Computed values

r2SCAN+rVV10 predicts that tetragonal (P42/nmc) HfO2 with Sr on 3.12% of the cation sites and compensating vacancies on 1.56% of the O sites (clamped to the polar phase's (001) plane at -3% biaxial strain, in its own lowest orientation, one quasi-random Hf31SrO63 cell) (remark: the tetragonal cell is distorted, and is tetragonal only on average) has an effective coordination of Sr atoms of 7.9, an average bond length of Sr of 2.504 angstrom, an effective coordination of Hf atoms of 6.6, an average bond length of Hf of 2.114 angstrom, an effective coordination of O atoms of 3.4 and an average bond length of O of 2.116 angstrom.